Computed values

* ZrO2(-111) (monoclinic, hydroxylated, bridging OH at 4.5 nm⁻²), Cl atom (bonded to Hf, and to Zr of the surface; accepting an H bond from O; one of 2 alike) of intact adsorbed HfCp2Cl2, at a coverage of 0.75/nm²: r²SCAN+rVV10 (remark: partly dissociated, with a bond stretched by over 18%; at best metastable, as a reacted form is lower; a bond of the surface opens) bond length Cl-Hf 2.62 Å, bond length Cl-Zr (to the surface) 2.78 Å, hydrogen-bond length from H to its acceptor (accepted from O) 2.59 Å, height above the adsorbate-free surface's top heavy atom 0.8 Å